Calculated properties

Na2SnI4 [P-1], gap: HSE06, wavelength: 589, thickness: 500 by r²SCAN with independent particles and HSE06's gap, at long wavelengths -> static refractive index in the independent-particle approximation 2.19, long-wavelength birefringence in the independent-particle approximation 0.172
WB2O6 [Cm], gap: HSE06, wavelength: 589, thickness: 500 by r²SCAN with independent particles and HSE06's gap, at long wavelengths -> static refractive index in the independent-particle approximation 1.76, long-wavelength birefringence in the independent-particle approximation 0.121
Ag2KPS4 [I-42m], gap: HSE06, wavelength: 1064, thickness: 500 by r²SCAN with independent particles and HSE06's gap, at long wavelengths -> static refractive index in the independent-particle approximation 2.30, long-wavelength birefringence in the independent-particle approximation 0.134
U2Cs2O7 [C2/m], gap: HSE06, wavelength: 589, thickness: 500 by PBEsol with independent particles and HSE06's gap, at long wavelengths -> static refractive index in the independent-particle approximation 1.95, long-wavelength birefringence in the independent-particle approximation 0.112
B3AsSe3S3 [Pa-3], gap: HSE06, wavelength: 589, thickness: 500 by r²SCAN with independent particles and HSE06's gap, at long wavelengths -> static refractive index in the independent-particle approximation 2.14, long-wavelength birefringence in the independent-particle approximation 0.000
NbOCl2 [C2], gap: G0W0, wavelength: 589, thickness: 500 by r²SCAN+rVV10 with independent particles and G0W0's gap, at long wavelengths -> static refractive index in the independent-particle approximation 2.21, long-wavelength birefringence in the independent-particle approximation 0.437
Rb2H2O [Cm], gap: HSE06, wavelength: 589, thickness: 500 by r²SCAN+rVV10 with independent particles and HSE06's gap, at long wavelengths -> static refractive index in the independent-particle approximation 1.62, long-wavelength birefringence in the independent-particle approximation 0.036
CsGeBr2Cl [Cmcm], gap: G0W0, wavelength: 589, thickness: 500 by r²SCAN+rVV10 with independent particles and G0W0's gap, at long wavelengths -> static refractive index in the independent-particle approximation 2.02, long-wavelength birefringence in the independent-particle approximation 0.066
Ag3VO4 [R3c], gap: HSE06, wavelength: 589, thickness: 500 by r²SCAN with independent particles and HSE06's gap, at long wavelengths -> static refractive index in the independent-particle approximation 2.31, long-wavelength birefringence in the independent-particle approximation 0.027
AuLi3S2 [Ibam], gap: HSE06, wavelength: 589, thickness: 500 by r²SCAN+rVV10 with independent particles and HSE06's gap, at long wavelengths -> static refractive index in the independent-particle approximation 2.32, long-wavelength birefringence in the independent-particle approximation 0.018
Ag3B6O10I [R3m], gap: HSE06, wavelength: 532, thickness: 500 by r²SCAN with independent particles and HSE06's gap, at long wavelengths -> static refractive index in the independent-particle approximation 1.85, long-wavelength birefringence in the independent-particle approximation 0.081
K2Te3 [C2/c], gap: HSE06, wavelength: 589, thickness: 500 by r²SCAN with independent particles and HSE06's gap, at long wavelengths -> static refractive index in the independent-particle approximation 2.80, long-wavelength birefringence in the independent-particle approximation 1.436
Ga3Na3S4 [C2/m], gap: HSE06, wavelength: 1550, thickness: 500 by r²SCAN with independent particles and HSE06's gap, at long wavelengths -> static refractive index in the independent-particle approximation 2.39, long-wavelength birefringence in the independent-particle approximation 0.271
Al3AsSeS2 [Pm], gap: HSE06, wavelength: 589, thickness: 500 by r²SCAN with independent particles and HSE06's gap, at long wavelengths -> static refractive index in the independent-particle approximation 2.38, long-wavelength birefringence in the independent-particle approximation 0.084
AgLiGe2Te3 [Cm], gap: HSE06, wavelength: 589, thickness: 500 by r²SCAN with independent particles and HSE06's gap, at long wavelengths -> static refractive index in the independent-particle approximation 4.19, long-wavelength birefringence in the independent-particle approximation 0.713
CrCl2 [P4_2/mnm], gap: HSE06, wavelength: 589, thickness: 500 by r²SCAN+rVV10 with independent particles and HSE06's gap, at long wavelengths -> static refractive index in the independent-particle approximation 1.90, long-wavelength birefringence in the independent-particle approximation 0.032
AuCaCl3 [P2/m], gap: HSE06, wavelength: 589, thickness: 500 by r²SCAN+rVV10 with independent particles and HSE06's gap, at long wavelengths -> static refractive index in the independent-particle approximation 1.77, long-wavelength birefringence in the independent-particle approximation 0.174
NbOBrCl [C2], gap: HSE06, wavelength: 496, thickness: 500 by r²SCAN with independent particles and HSE06's gap, at long wavelengths -> static refractive index in the independent-particle approximation 2.24, long-wavelength birefringence in the independent-particle approximation 0.414
TlAuC4N4 [C2/m], gap: own, wavelength: 589, thickness: 500 by r²SCAN with independent particles and r²SCAN's gap, at long wavelengths -> static refractive index in the independent-particle approximation 1.81, long-wavelength birefringence in the independent-particle approximation 0.321
IrReAs2Te2 [P21], gap: HSE06, wavelength: 589, thickness: 500 by r²SCAN+rVV10 with independent particles and HSE06's gap, at long wavelengths -> static refractive index in the independent-particle approximation 4.37, long-wavelength birefringence in the independent-particle approximation 0.299
ordered Hg0.25Cd0.75Se [C2/m], gap: HSE06, wavelength: 589, thickness: 500 by r²SCAN+rVV10 with independent particles and HSE06's gap, at long wavelengths -> static refractive index in the independent-particle approximation 2.78, long-wavelength birefringence in the independent-particle approximation 0.605
gamma-LiBO2, gap: HSE06, wavelength: 589, thickness: 500 by r²SCAN with independent particles and HSE06's gap, at long wavelengths -> static refractive index in the independent-particle approximation 1.65, long-wavelength birefringence in the independent-particle approximation 0.009
Ir2Sn3Te3 [R-3], gap: own, wavelength: 589, thickness: 500 by r²SCAN+rVV10 with independent particles and r²SCAN+rVV10's gap, at long wavelengths -> static refractive index in the independent-particle approximation 4.33, long-wavelength birefringence in the independent-particle approximation 0.158
HfAgF5 [I-4], gap: HSE06, wavelength: 589, thickness: 500 by PBEsol with independent particles and HSE06's gap, at long wavelengths -> static refractive index in the independent-particle approximation 1.48, long-wavelength birefringence in the independent-particle approximation 0.052